{"compound": "Y2Au2Zn3", "space_group": "#12", "method": "r2SCAN", "Zn–Zn nearest-neighbor distance [Å]": 2.51, "closest Au–Zn contact distance [Å]": 2.71, "closest Y–Au contact distance [Å]": 2.98}
{"compound": "MnPd2Pt5", "space_group": "#139", "method": "r2SCAN", "closest Mn–Pt contact distance [Å]": 2.75, "Pt–Pt nearest-neighbor distance [Å]": 2.75, "Pd–Pd nearest-neighbor distance [Å]": 2.76}
{"compound": "Sc2VMoO6", "space_group": "#146", "method": "r²SCAN+U", "closest V–O contact distance [Å]": 2.01, "closest Sc–O contact distance [Å]": 2.05, "closest Mo–O contact distance [Å]": 2.11}
{"compound": "Li8CdGa2", "space_group": "R-3m", "method": "r2SCAN", "Ga–Ga nearest-neighbor distance [Å]": 2.55, "Li–Li nearest-neighbor distance [Å]": 2.59, "closest Li–Ga contact distance [Å]": 2.75, "closest Li–Cd contact distance [Å]": 2.83}